Relaxed structures from a DFT study of an Al vacancy near the interface of pseudomorphic Al0.5Ga0.5N on GaN(0001)

They can include metastable forms and reference structures, such as a clean host or a free molecule. Learned potentials proposed many of the starting structures, and made any amorphous part.

A periodic cell (Al79Ga240N320, charge +2, net moment 1 μB), relaxed in HSE06:
639
Lattice="12.7344 11.0283 0 -12.7344 11.0283 0 0 0 25.6158" pbc="T T T"
N 0.002 1.839 0.725
N -4.778 4.594 0.682
N -1.589 4.596 0.726
N 1.592 4.593 0.682
N 4.78 4.596 0.727
N 6.366 7.349 0.678
N -6.37 7.351 0.685
N -3.182 7.353 0.73
N -0.001 7.351 0.683
N 3.188 7.352 0.724
N -11.141 10.11 0.728
N -7.961 10.11 0.687
N -4.773 10.112 0.732
N -1.594 10.109 0.686
N 1.594 10.11 0.728
N 4.775 10.107 0.677
N 7.961 10.109 0.719
N 11.14 10.107 0.678
N -9.551 12.866 0.685
N -6.365 12.869 0.732
N -3.186 12.866 0.686
N 0.002 12.868 0.73
N 3.181 12.865 0.682
N 6.369 12.867 0.723
N 9.549 12.865 0.678
N -4.778 15.622 0.684
N -1.591 15.624 0.727
N 1.589 15.622 0.684
N 4.777 15.624 0.728
N -3.183 18.38 0.723
N -0.003 18.378 0.68
N 3.185 18.381 0.729
Ga -3.189 3.672 1.332
Ga 0.004 3.679 1.345
Ga 3.179 3.674 1.335
Ga -4.781 6.429 1.335
Ga -1.587 6.435 1.348
Ga 1.587 6.431 1.332
Ga 4.781 6.436 1.347
Ga -9.547 9.193 1.349
Ga -6.372 9.187 1.337
Ga -0.004 9.188 1.336
Ga 3.19 9.194 1.344
Ga 6.363 9.188 1.329
Ga 9.555 9.193 1.343
Ga -11.139 11.95 1.347
Ga -7.963 11.945 1.339
Ga -1.596 11.945 1.338
Ga 4.771 11.944 1.331
Ga 7.963 11.95 1.342
Ga 11.136 11.944 1.331
Ga 1.597 11.951 1.349
Ga -3.188 14.702 1.338
Ga 0.005 14.708 1.35
Ga 3.178 14.701 1.335
Ga 6.372 14.707 1.346
Ga -4.78 17.459 1.335
Ga -1.587 17.465 1.347
Ga 1.585 17.458 1.335
Ga 4.779 17.463 1.349
Ga -0.007 20.215 1.332
Ga -3.178 9.193 1.351
Ga -4.77 11.951 1.354
Ga -6.361 14.708 1.353
N -3.189 3.677 3.293
N -0.001 3.679 3.302
N 3.181 3.678 3.3
N -4.78 6.434 3.297
N -1.593 6.436 3.304
N 1.587 6.435 3.294
N 4.774 6.436 3.306
N -9.552 9.193 3.306
N -6.371 9.191 3.3
N -3.184 9.194 3.308
N -0.006 9.193 3.298
N 3.182 9.195 3.301
N 6.362 9.193 3.29
N 9.55 9.193 3.3
N -11.143 11.95 3.304
N -7.961 11.949 3.304
N -1.597 11.95 3.301
N 4.77 11.95 3.293
N 11.138 11.948 3.292
N -4.777 11.952 3.314
N 1.589 11.952 3.306
N 7.958 11.951 3.298
N -6.367 14.708 3.314
N -3.189 14.706 3.303
N -0.002 14.708 3.307
N 3.177 14.706 3.297
N 6.365 14.708 3.302
N -4.779 17.462 3.299
N -1.592 17.464 3.304
N 1.586 17.462 3.298
N 4.774 17.464 3.306
N -0.005 20.218 3.295
Ga -0.005 1.839 3.925
Ga -4.778 4.597 3.931
Ga -1.597 4.596 3.926
Ga 1.587 4.6 3.928
Ga 4.772 4.598 3.932
Ga -6.37 7.352 3.933
Ga -3.188 7.353 3.929
Ga -0.004 7.356 3.93
Ga 3.177 7.357 3.923
Ga 6.366 7.36 3.926
Ga -11.148 10.109 3.928
Ga -7.961 10.109 3.932
Ga -4.779 10.109 3.932
Ga -1.594 10.114 3.936
Ga 1.587 10.113 3.928
Ga 4.773 10.115 3.927
Ga 7.956 10.113 3.923
Ga 11.141 10.112 3.929
Ga -9.555 12.868 3.93
Ga -6.37 12.869 3.937
Ga -3.183 12.87 3.936
Ga -0.004 12.87 3.935
Ga 3.181 12.87 3.932
Ga 6.363 12.868 3.926
Ga 9.548 12.869 3.928
Ga -4.776 15.628 3.937
Ga -1.594 15.627 3.931
Ga 1.588 15.626 3.936
Ga 4.771 15.624 3.929
Ga -3.184 18.385 3.927
Ga -0.002 18.383 3.934
Ga 3.179 18.38 3.93
N -0.005 1.842 5.888
N -4.782 4.598 5.89
N -1.599 4.599 5.888
N 1.584 4.601 5.89
N 4.771 4.599 5.906
N -6.373 7.355 5.894
N -3.19 7.356 5.891
N -0.007 7.359 5.891
N 3.174 7.361 5.886
N 6.362 7.362 5.887
N -11.148 10.111 5.891
N -7.964 10.11 5.896
N -4.781 10.113 5.898
N -1.598 10.118 5.899
N 1.583 10.117 5.89
N 4.768 10.117 5.887
N 7.955 10.116 5.883
N 11.139 10.114 5.888
N -9.557 12.868 5.894
N -6.371 12.872 5.913
N -3.188 12.872 5.901
N -0.01 12.874 5.9
N 3.176 12.873 5.893
N 6.361 12.871 5.887
N 9.546 12.871 5.888
N -4.781 15.629 5.909
N -1.598 15.628 5.895
N 1.582 15.626 5.898
N 4.767 15.626 5.891
N -3.185 18.387 5.889
N -0.007 18.382 5.895
N 3.176 18.382 5.893
Ga -3.191 3.679 6.518
Ga -0.011 3.679 6.516
Ga 3.168 3.678 6.508
Ga -4.781 6.434 6.52
Ga -1.599 6.436 6.518
Ga 1.583 6.441 6.515
Ga 4.767 6.451 6.505
Ga -9.56 9.189 6.52
Ga -6.372 9.189 6.521
Ga -3.187 9.191 6.522
Ga -0.006 9.197 6.521
Ga 3.176 9.202 6.515
Ga 6.362 9.205 6.514
Ga 9.546 9.2 6.516
Ga -11.154 11.947 6.517
Ga -7.97 11.945 6.513
Ga -4.771 11.947 6.521
Ga -1.596 11.954 6.532
Ga 1.585 11.955 6.523
Ga 4.769 11.956 6.518
Ga 7.952 11.953 6.518
Ga 11.135 11.952 6.517
Ga -6.371 14.712 6.526
Ga -3.182 14.709 6.522
Ga -0.009 14.712 6.534
Ga 3.176 14.71 6.524
Ga 6.359 14.708 6.52
Ga -4.778 17.48 6.511
Ga -1.597 17.464 6.528
Ga 1.584 17.464 6.525
Ga 4.768 17.462 6.521
Ga -0.007 20.221 6.52
N -3.193 3.681 8.478
N -0.012 3.68 8.48
N 3.163 3.678 8.479
N -4.783 6.437 8.481
N -1.599 6.437 8.482
N 1.581 6.442 8.479
N 4.761 6.456 8.473
N -9.56 9.191 8.486
N -6.374 9.193 8.485
N -3.188 9.192 8.487
N -0.01 9.2 8.483
N 3.172 9.206 8.479
N 6.358 9.208 8.47
N 9.544 9.204 8.476
N -11.151 11.95 8.483
N -7.972 11.945 8.485
N -4.769 11.948 8.5
N -1.608 11.96 8.501
N 1.577 11.96 8.487
N 4.764 11.96 8.478
N 7.95 11.956 8.479
N 11.136 11.955 8.476
N -6.374 14.716 8.542
N -3.188 14.711 8.492
N -0.021 14.715 8.505
N 3.168 14.713 8.486
N 6.356 14.711 8.482
N -4.781 17.488 8.472
N -1.602 17.459 8.495
N 1.581 17.465 8.486
N 4.766 17.465 8.485
N -0.008 20.221 8.481
Ga -0.013 1.841 9.109
Ga -4.785 4.597 9.109
Ga -1.607 4.598 9.108
Ga 1.568 4.607 9.101
Ga 4.726 4.63 9.052
Ga -6.375 7.349 9.11
Ga -3.192 7.35 9.111
Ga -0.013 7.362 9.107
Ga 3.163 7.375 9.103
Ga 6.36 7.379 9.101
Ga -11.155 10.108 9.111
Ga -7.969 10.099 9.108
Ga -4.779 10.098 9.112
Ga -1.599 10.117 9.115
Ga 1.579 10.123 9.111
Ga 4.768 10.126 9.106
Ga 7.951 10.12 9.112
Ga 11.136 10.119 9.108
Ga -6.374 12.833 9.065
Ga -9.567 12.867 9.103
Ga -3.186 12.886 9.137
Ga -0.01 12.876 9.126
Ga 3.175 12.876 9.113
Ga 6.358 12.873 9.112
Ga 9.543 12.872 9.108
Ga -1.608 15.631 9.149
Ga 1.579 15.63 9.121
Ga 4.763 15.625 9.115
Ga -4.743 15.672 9.077
Ga -3.185 18.403 9.117
Ga -0.009 18.386 9.116
Ga 3.172 18.378 9.114
N 6.345 7.378 11.044
N -0.005 1.843 11.073
N -4.784 4.599 11.069
N -1.604 4.598 11.072
N 1.582 4.607 11.068
N 4.74 4.618 11.078
N -6.374 7.354 11.072
N -3.195 7.352 11.075
N -0.011 7.363 11.069
N 3.162 7.368 11.069
N -11.15 10.112 11.075
N -7.962 10.115 11.076
N -4.785 10.108 11.081
N -1.604 10.126 11.078
N 1.573 10.123 11.075
N 4.763 10.129 11.063
N 7.948 10.119 11.072
N 11.144 10.123 11.064
N -9.553 12.874 11.074
N -6.374 12.862 11.096
N -3.203 12.908 11.126
N -0.022 12.878 11.091
N 3.169 12.878 11.072
N 6.354 12.873 11.074
N 9.547 12.874 11.068
N -1.656 15.617 11.141
N 1.563 15.628 11.084
N 4.756 15.625 11.078
N -4.784 15.673 11.085
N -3.186 18.399 11.061
N -0.011 18.384 11.076
N 3.17 18.38 11.078
Ga -6.374 14.732 11.265
Ga -3.198 3.677 11.709
Ga -0.017 3.68 11.691
Ga 3.15 3.676 11.684
Ga -4.786 6.429 11.711
Ga -1.599 6.435 11.698
Ga 1.575 6.447 11.702
Ga 4.769 6.483 11.668
Ga -9.564 9.186 11.696
Ga -6.377 9.179 11.708
Ga -3.182 9.184 11.697
Ga -0.011 9.199 11.71
Ga 3.174 9.218 11.688
Ga 6.353 9.213 11.713
Ga 9.548 9.208 11.704
Ga -11.157 11.947 11.698
Ga -7.982 11.94 11.695
Ga -4.764 11.932 11.695
Ga -1.601 11.957 11.725
Ga 1.581 11.963 11.705
Ga 4.761 11.962 11.711
Ga 7.952 11.958 11.7
Ga 11.132 11.953 11.709
Ga -0.03 14.716 11.725
Ga 3.162 14.711 11.715
Ga 6.356 14.71 11.701
Ga -1.611 17.482 11.714
Ga 1.574 17.465 11.718
Ga 4.765 17.461 11.702
Ga -0.015 20.223 11.71
Ga -3.265 14.738 11.794
Ga -4.791 17.535 11.774
N 0.021 3.695 13.649
N 4.794 6.493 13.629
N 3.198 9.241 13.648
N 9.604 9.271 13.65
N -4.813 17.692 13.63
N -3.22 3.664 13.678
N 3.149 3.664 13.668
N -4.809 6.415 13.681
N -1.559 6.447 13.655
N 1.561 6.422 13.677
N -9.53 9.206 13.653
N -6.403 9.165 13.683
N -3.142 9.19 13.656
N -0.033 9.176 13.68
N 6.298 9.235 13.676
N -7.978 11.939 13.677
N -4.726 11.916 13.656
N -1.635 11.933 13.695
N -11.099 11.975 13.656
N 1.603 11.982 13.663
N 4.726 11.958 13.68
N 7.984 11.983 13.653
N 11.122 11.952 13.678
N -0.034 14.735 13.684
N 3.126 14.698 13.684
N 6.385 14.73 13.657
N 1.548 17.449 13.686
N -1.571 17.497 13.668
N 4.796 17.479 13.658
N -0.028 20.214 13.68
N -3.371 14.694 13.918
Al 6.393 7.406 14.235
Ga -3.206 18.423 14.24
Ga 0.001 1.843 14.276
Al -4.785 4.591 14.262
Ga -1.604 4.594 14.276
Al 1.535 4.608 14.26
Al -6.376 7.332 14.265
Ga -3.179 7.331 14.28
Al -0.011 7.356 14.262
Ga 3.147 7.421 14.27
Ga -4.755 10.026 14.289
Ga -11.146 10.112 14.278
Al -7.978 10.06 14.267
Al -1.588 10.098 14.27
Ga 1.579 10.132 14.279
Al 4.76 10.147 14.262
Ga 7.959 10.122 14.257
Al 11.149 10.134 14.262
Al -3.187 12.792 14.333
Al -9.558 12.863 14.276
Ga -0.008 12.879 14.296
Al 3.169 12.881 14.267
Ga 6.363 12.876 14.273
Al 9.547 12.871 14.259
Al 1.566 15.63 14.27
Ga 4.763 15.623 14.277
Ga -1.616 15.688 14.344
Al -0.007 18.394 14.267
Ga 3.175 18.371 14.279
Ga 4.479 4.81 14.361
Ga -6.326 12.548 14.383
N -4.649 14.99 14.536
N -4.677 15.388 15.9
N 6.342 7.322 16.137
N 0.038 1.856 16.232
N -4.806 4.572 16.158
N -1.556 4.606 16.232
N 1.577 4.571 16.151
N 4.84 4.599 16.194
N -6.399 7.326 16.16
N -0.024 7.322 16.157
N -3.15 7.356 16.235
N 3.225 7.361 16.223
N -11.106 10.127 16.233
N -7.989 10.082 16.157
N -4.742 10.102 16.239
N -1.614 10.066 16.163
N 1.624 10.12 16.235
N 4.742 10.09 16.159
N 7.992 10.124 16.222
N 11.121 10.097 16.159
N -9.573 12.843 16.159
N -6.331 12.834 16.236
N -3.189 12.782 16.202
N 3.152 12.847 16.163
N 9.523 12.847 16.156
N 0.035 12.875 16.249
N 6.397 12.881 16.232
N 1.566 15.603 16.164
N 4.805 15.637 16.234
N -3.126 18.399 16.214
N -0.023 18.365 16.163
N 3.215 18.394 16.235
N -1.529 15.641 16.275
Al -6.329 14.663 16.731
Ga -4.747 17.468 16.674
Ga 3.162 3.646 16.825
Ga -3.192 3.666 16.805
Al 0.006 3.674 16.804
Ga -4.783 6.417 16.81
Al -1.581 6.426 16.804
Ga 1.588 6.427 16.809
Al 4.804 6.462 16.806
Al -9.55 9.181 16.807
Ga -6.377 9.163 16.818
Al -3.165 9.169 16.813
Ga 0.003 9.169 16.813
Al 3.196 9.197 16.803
Ga 6.368 9.194 16.793
Al 9.564 9.199 16.788
Al -11.144 11.942 16.805
Ga -7.997 11.909 16.837
Al -4.733 11.903 16.848
Ga -1.562 11.898 16.835
Al 1.609 11.945 16.809
Ga 4.77 11.944 16.807
Al 7.967 11.949 16.794
Ga 11.134 11.944 16.806
Ga -3.089 14.63 16.825
Al 0.036 14.7 16.821
Ga 3.181 14.697 16.81
Al 6.374 14.703 16.801
Al -1.57 17.475 16.812
Ga 1.586 17.454 16.811
Al 4.781 17.456 16.805
Ga -0.006 20.216 16.808
N -6.302 14.718 18.616
N 0.046 3.693 18.692
N -1.55 6.447 18.695
N 4.817 6.439 18.679
N -9.51 9.208 18.696
N -3.143 9.201 18.701
N 3.225 9.199 18.692
N 6.345 9.159 18.748
N 9.589 9.202 18.682
N -11.1 11.966 18.694
N -4.734 11.951 18.714
N 1.635 11.958 18.7
N 7.998 11.962 18.688
N 0.046 14.714 18.707
N 6.406 14.72 18.693
N -4.795 17.397 18.66
N -1.546 17.477 18.698
N 4.813 17.477 18.696
N -3.209 3.655 18.762
N 3.171 3.653 18.758
N -4.803 6.41 18.765
N 1.571 6.408 18.759
N -6.395 9.165 18.768
N -0.023 9.162 18.767
N -7.982 11.925 18.77
N -1.609 11.913 18.781
N 4.75 11.921 18.763
N 11.117 11.927 18.762
N -3.202 14.669 18.753
N 3.158 14.681 18.767
N 1.566 17.439 18.767
N -0.024 20.199 18.763
Ga 0.011 1.839 19.339
Al -4.777 4.585 19.336
Ga -1.579 4.594 19.338
Al 1.592 4.589 19.339
Ga 4.808 4.592 19.321
Al -6.37 7.338 19.341
Ga -3.17 7.345 19.343
Al 0.001 7.34 19.339
Al 6.383 7.332 19.298
Ga 3.199 7.352 19.337
Ga -11.13 10.11 19.341
Al -7.96 10.094 19.348
Al -1.588 10.09 19.35
Ga 1.609 10.106 19.341
Al 4.78 10.098 19.33
Ga 7.974 10.11 19.327
Al 11.14 10.101 19.331
Al -3.174 12.844 19.349
Al -9.554 12.855 19.346
Ga -6.347 12.867 19.335
Al 3.187 12.857 19.339
Ga 6.382 12.866 19.334
Al 9.548 12.859 19.332
Al -4.763 15.609 19.314
Ga -1.565 15.628 19.341
Al 1.598 15.616 19.344
Ga 4.79 15.622 19.339
Ga -3.174 18.373 19.305
Al 0.003 18.377 19.34
Ga 3.197 18.38 19.341
Ga -4.761 10.092 19.355
Ga 0.023 12.862 19.351
N -4.806 4.571 21.226
N 1.567 4.569 21.224
N -6.398 7.328 21.23
N -0.027 7.325 21.227
N 6.348 7.318 21.192
N -7.989 10.087 21.232
N -1.621 10.081 21.235
N 4.748 10.08 21.22
N 11.111 10.084 21.221
N -9.579 12.843 21.228
N -3.212 12.84 21.231
N 3.154 12.841 21.228
N 9.52 12.842 21.223
N -4.805 15.595 21.201
N 1.562 15.6 21.232
N -0.031 18.358 21.227
N 0.036 1.852 21.294
N -1.555 4.608 21.294
N 4.822 4.603 21.274
N -3.148 7.364 21.299
N 3.225 7.361 21.29
N -11.107 10.125 21.296
N -4.741 10.12 21.305
N 1.629 10.12 21.297
N 7.993 10.121 21.285
N -6.33 12.885 21.285
N 0.037 12.878 21.304
N 6.402 12.88 21.292
N -1.558 15.635 21.294
N 4.81 15.638 21.297
N -3.156 18.388 21.269
N 3.218 18.396 21.298
Ga -3.19 3.665 21.866
Al 0.011 3.675 21.868
Ga 3.183 3.668 21.866
Ga -4.782 6.421 21.87
Al -1.581 6.43 21.87
Ga 1.59 6.423 21.868
Al 4.795 6.431 21.854
Al -9.543 9.19 21.873
Ga -6.374 9.177 21.876
Al -3.172 9.185 21.877
Ga -0.002 9.177 21.872
Al 3.197 9.188 21.866
Ga 6.365 9.174 21.853
Al 9.558 9.186 21.855
Al -11.134 11.947 21.871
Ga -7.963 11.939 21.871
Al -4.764 11.946 21.871
Ga -1.593 11.934 21.875
Al 1.605 11.944 21.872
Ga 4.772 11.935 21.864
Al 7.968 11.946 21.863
Ga 11.134 11.937 21.864
Al -6.351 14.704 21.868
Ga -3.188 14.694 21.867
Al 0.012 14.703 21.872
Ga 3.179 14.694 21.87
Al 6.377 14.703 21.867
Ga -4.779 17.448 21.859
Al -1.585 17.462 21.86
Ga 1.586 17.453 21.87
Al 4.784 17.46 21.871
Ga -0.008 20.21 21.866
N 4.818 6.449 23.748
N -3.214 3.654 23.822
N 0.04 3.695 23.76
N 3.157 3.656 23.82
N -4.807 6.412 23.826
N 1.563 6.411 23.822
N -1.553 6.451 23.762
N -9.513 9.21 23.765
N -6.399 9.169 23.829
N -3.146 9.208 23.768
N -0.03 9.168 23.827
N 3.223 9.206 23.758
N 6.337 9.163 23.811
N 9.588 9.204 23.75
N -7.988 11.928 23.824
N -1.624 11.925 23.829
N 4.745 11.923 23.82
N 11.111 11.925 23.82
N -11.103 11.967 23.762
N -4.739 11.966 23.763
N 1.63 11.964 23.764
N 7.997 11.963 23.756
N -6.327 14.723 23.758
N -3.217 14.683 23.821
N 0.037 14.723 23.764
N 3.152 14.682 23.825
N 6.405 14.722 23.761
N -4.806 17.436 23.814
N 1.56 17.44 23.825
N -1.557 17.48 23.755
N 4.812 17.48 23.764
N -0.031 20.198 23.822
Ga 0.007 1.839 24.39
Al -4.777 4.59 24.399
Ga -1.584 4.595 24.391
Al 1.592 4.591 24.399
Ga 4.787 4.598 24.392
Al -6.369 7.347 24.404
Al 0 7.347 24.401
Al 6.368 7.346 24.395
Ga -3.176 7.352 24.395
Ga 3.196 7.352 24.387
Ga -11.136 10.111 24.392
Al -7.961 10.106 24.404
Ga -4.768 10.11 24.397
Al -1.592 10.104 24.404
Ga 1.601 10.109 24.393
Al 4.776 10.103 24.394
Ga 7.967 10.108 24.383
Al 11.14 10.104 24.395
Al -9.551 12.863 24.401
Ga -6.358 12.868 24.396
Al -3.185 12.863 24.403
Ga 0.009 12.867 24.395
Al 3.184 12.861 24.4
Ga 6.375 12.866 24.388
Al 9.549 12.861 24.396
Al -4.776 15.619 24.402
Ga -1.584 15.626 24.391
Al 1.591 15.619 24.401
Ga 4.783 15.624 24.392
Ga -3.176 18.381 24.388
Al -0.003 18.377 24.398
Ga 3.191 18.381 24.394
